Calculated properties

DFT (r2SCAN) gives (111) cleavage through a layer of substitutional Re on Ir sites in iridium (Ir) in #225 (Re coverage 3.91 atoms nm⁻² or 1 per 4 primitive 1×1 cells, no net cell charge, cleavage through a 2.22 Å interlayer gap) (remark: this method missed its lab check) a segregation energy per Re atom from the bulk to the relaxed fracture surface (negative for an embrittler) of 0.39 eV and a change in relaxed work of separation ΔW_sep/W_sep,0 relative to the pure crystal of 4.9 %.